Computed values

CaPd₃Al (Cm) / r2SCAN / formation energy -0.7 eV per atom
Na₅AlO₄ (Pmmn) / r2SCAN / formation energy -2.0 eV per atom
CrO(SO₄) (Pnma) / r2SCAN+U / formation energy -1.7 eV per atom
Sb₂S₆O₂₁ (P-1) / r2SCAN+rVV10 / formation energy -1.3 eV per atom